Simulation summary

methylated a-SiO2 (SiOCH model) with 2.8 Si-CH3 and 1.4 OH per nm², hydridodimethylaluminium adsorbed, 1.45 nm² cell
functional: transition-state theory on r²SCAN+rVV10
remark: not checked against measurements; one patch of a glass that a learned potential made; the slab may have a lower form
Arrhenius activation energy for molecular desorption (250 °C): 1.02 eV
log10 A (s⁻¹), molecular desorption, 250 °C: 17.7
lg(k_des/s⁻¹), molecular desorption, T = 150 °C: 5.5
lg(k_des/s⁻¹), molecular desorption, T = 250 °C: 7.9
lg(k_des/s⁻¹), molecular desorption, T = 350 °C: 9.4
lg(k_des/s⁻¹), molecular desorption, T = 450 °C: 10.5